First-principles data

With r²SCAN+rVV10, we obtain for the (001) surface of SrThSbS (P4/nmm) a WF of 1.58 eV.
Calculations on a (01-15)-oriented LaGe3 surface (R-3m) with DFT-r2SCAN yield a WF of 3.76 eV.
With DFT-r2SCAN, we obtain for the (010) surface of Nb2ZnN (Cmcm) a WF of 4.86 eV.
With DFT-r2SCAN, we obtain for a (211)-oriented CaFe4P2 surface (P42/mnm) a WF of 3.91 eV.